Calculations on HgCd3Te4 [P-43m] (at 300 K) with r²SCAN+rVV10 yield a cubic forces at classical thermal displacements percent of harmonic of 25, a four phonon percent of heat carrying phonons scattering of 39 and a tunnelling percent of conductivity of 8.
Calculations on double perovskite Cs2NaFeCl6 (at a temperature of 300 K) with r²SCAN+U+rVV10 yield a cubic forces at classical thermal displacements percent of harmonic of 26, a four phonon percent of heat carrying phonons scattering of 18 and a tunnelling percent of conductivity of 18.
With DFT-r2SCAN, we obtain for Ba2Nb2O7 [Cmc21] (at a temperature of 600 K) a cubic forces at classical thermal displacements percent of harmonic of 21, a four phonon percent of heat carrying phonons scattering of 17 and a tunnelling percent of conductivity of 46.
Calculations on GaGeSb [P-3m1] (at a temperature of 600 K) with r²SCAN+rVV10 yield a cubic forces at classical thermal displacements percent of harmonic of 24, a four phonon percent of heat carrying phonons scattering of 22 and a tunnelling percent of conductivity of 1.
Calculations on FrAuSiS3 [C2/m] (at a temperature of 600 K) with r²SCAN+rVV10 yield a cubic forces at classical thermal displacements percent of harmonic of 26, a four phonon percent of heat carrying phonons scattering of 26 and a tunnelling percent of conductivity of 28.
With DFT-r2SCAN, we obtain for SrAu2P4 [Fddd] (at a temperature of 300 K) a cubic forces at classical thermal displacements percent of harmonic of 18, a four phonon percent of heat carrying phonons scattering of 11 and a tunnelling percent of conductivity of 9.
With DFT-r2SCAN, we obtain for SrSiF [R-3m] (at a temperature of 300 K) a cubic forces at classical thermal displacements percent of harmonic of 19, a four phonon percent of heat carrying phonons scattering of 6 and a tunnelling percent of conductivity of 1.
With r²SCAN+rVV10, we obtain for VSb3Se8 [R-3m] (at a temperature of 300 K) a cubic forces at classical thermal displacements percent of harmonic of 18, a four phonon percent of heat carrying phonons scattering of 5 and a tunnelling percent of conductivity of 2.
Calculations on rhombohedral B4C [R-3m] (at 300 K) with DFT-r2SCAN yield a cubic forces at classical thermal displacements percent of harmonic of 12, a four phonon percent of heat carrying phonons scattering of 1 and a tunnelling percent of conductivity of 0.00.
With DFT-r2SCAN, we obtain for Ti2AlN [P63/mmc] (at 600 K) a cubic forces at classical thermal displacements percent of harmonic of 18, a four phonon percent of heat carrying phonons scattering of 17 and a tunnelling percent of conductivity of 1.
With r²SCAN+rVV10, we obtain for Ba2MgBi2 [Cmc21] (at 600 K) a cubic forces at classical thermal displacements percent of harmonic of 27, a four phonon percent of heat carrying phonons scattering of 12 and a tunnelling percent of conductivity of 11.
Calculations on ZnCo3O7 [R-3] (at 600 K) with r²SCAN+U yield a cubic forces at classical thermal displacements percent of harmonic of 19, a four phonon percent of heat carrying phonons scattering of 9 and a tunnelling percent of conductivity of 8.